According to r²SCAN on HSE06 geometries, aluminum-site titanium paired with aluminum-site hafnium (TiAl–HfAl) in wurtzite aluminium nitride (charge 0, spin 1, about C1 symmetry, nucleus: N with 3 Al at 1.88 to 1.90 Å and 1 Hf at 2.09 Å, 4.8 Å from the atom with the most spin) (remark: in a test radical the isotropic part was over 25% off the all-electron value) has an isotropic ¹⁴N hyperfine coupling a of 3.65 MHz and an axial ¹⁴N hyperfine coupling b (A∥ = a + 2b) of 0.61 MHz.